| Compound | Symmetry | Functional | Remark | Net magnetic moment [μB per atom] |
|---|---|---|---|---|
| K2Cu2SnTe4 | Fmm2, #42 | hybrid DFT (HSE06) | - | 0.00 |
| BaLaH5 | I41md, #109 | DFT (r2SCAN) | - | 0.00 |
| Ba2NbO4 | I4/mmm | DFT (PBEsol) | - | 0.00 |
| K3NbS4 | Pnma, #62 | r2SCAN+rVV10 | - | 0.00 |
| Ni2Se | P4/nmm, #129 | DFT (r2SCAN) | - | 0.00 |
| Sc5Ru | C2/m, #12 | DFT (r2SCAN) | - | 0.00 |
| dolomite-type barium titanium borate | - | DFT (r2SCAN) | - | 0.00 |
| LaYAu3 | P4/nmm | DFT (r2SCAN) | - | 0.00 |
| ZrTi4N | C2/c, #15 | DFT (r2SCAN) | - | 0.00 |
| Cu5Si2S7 | Cc | DFT (r2SCAN) | - | 0.00 |
| MoPd | Pmma | DFT (r2SCAN) | - | 0.00 |
| Ta6W5Ir | Immm | DFT (r2SCAN) | - | 0.00 |
| 1T-tantalum(IV) selenide | P-3m1, #164 | r2SCAN+rVV10 | - | 0.00 |
| Sm2RhGe3 | Fmmm, #69 | DFT (r2SCAN) | 4f moments left out | 0.00 |
| Mn2TiSe6 | P-3m1, #164 | r2SCAN+rVV10 | the magnetic order is undecided | 0.67 |
| Mn2SiS4 olivine | - | DFT (r2SCAN) | - | 0.00 |